DFT results

Ga1 Li1 Zn4 in #11 was studied in r2SCAN+rVV10, where its net moment equals 0.00 μB/atom.
Within a hydrogen-like model (on r2SCAN's band mass), Ga substituting for Mg in Mg1 N4 Ta2 in #63 (remark: a hydrogen-like estimate) is found to have a defect's deepest level by HSE06, from the nearer band edge of 0.00 eV and a Ga's donor level below the conduction-band bottom, by HSE06 of 0.00 eV.
Within DFT-PBEsol, Co2 K3 N4 Ta1 in #2 is found to have a bulk modulus of 41 GPa.
Within r2SCAN+rVV10, Zr2Sn3Te2 in Cmcm is found to have an energy of formation of -0.59 eV/atom.